{"formula": "Cs2NaMnH6", "sg": "P-3m1", "case": "neutral Na monovacancy (V_Na), 60-atom supercell, referenced to the pure elements", "xc": "r²SCAN", "formation energy E_f [eV]": 0.98}